{"compound": "zincblende ZnS", "space_group": "F-43m", "system": "Ag-vacancy pair (Ag(Zn)–V(S)), charge -1, atom: S with 3 Zn at 2.29 to 2.31 Å and 1 Ag at 2.75 Å, 2.2 Å from the defect", "method": "r2SCAN ΔSCF", "remark": "such values missed their lab check, which had only other elements", "core-level S 2p binding-energy shift (relative to the perfect crystal) [eV]": -0.87, "initial-state part of the S 2p shift (relative to the perfect crystal) [eV]": -0.80, "final-state (screening) part of the S 2p shift (relative to the perfect crystal) [eV]": -0.07}